{"formula": "trirutile WCr2O6", "xc": "HSEsol", "remark": "not the ground state", "computed widest gap near the Fermi level [eV]": 2.144, "computed gap between filled and empty levels [eV]": 2.144, "largest spin moment on one atom [μB]": 2.862, "measured": "ordered moment = 2.14 μB (for Cr, 4.2 K)"}
{"formula": "H6Cu3NiO6Cl2", "sg": "#166", "case": "neutral O vacancy, calculated in a cell of 36 atoms", "xc": "r²SCAN50", "remark": "doubtful", "computed widest gap near the Fermi level [eV]": 3.996}
{"formula": "AsNbO4", "sg": "P21", "case": "Ge substituting for As, 1 in 4", "xc": "HISS", "computed widest gap near the Fermi level [eV]": 2.930, "computed gap between filled and empty levels [eV]": 2.930, "net spin moment of the cell [μB]": 1, "largest spin moment on one atom [μB]": 0.160}
{"formula": "CdHg2S3 (cadmium mercury sulfide)", "sg": "#5", "case": "substitutional Bi impurity at the Hg site, 1 out of 8", "xc": "HSE06+D3(BJ)", "computed widest gap near the Fermi level [eV]": 1.286, "computed gap between filled and empty levels [eV]": 0.000}
{"formula": "RbCu2Br3 (rubidium copper bromide)", "sg": "#63", "xc": "HSE06 hybrid DFT", "computed widest gap near the Fermi level [eV]": 3.361, "computed gap between filled and empty levels [eV]": 3.361}
{"formula": "AlGaBN3", "sg": "#36", "case": "neutral Al on the Ga site, calculated in a cell of 24 atoms", "xc": "HSE06 hybrid DFT", "computed widest gap near the Fermi level [eV]": 5.264, "computed gap between filled and empty levels [eV]": 5.264}
{"formula": "ordered Cd0.75Hg0.25S", "sg": "#1", "xc": "HSE06 hybrid DFT", "computed widest gap near the Fermi level [eV]": 1.680, "computed gap between filled and empty levels [eV]": 1.680}
{"formula": "Ag2SnGeBr6", "sg": "R3", "xc": "M06-2X", "computed widest gap near the Fermi level [eV]": 5.863, "computed gap between filled and empty levels [eV]": 5.863}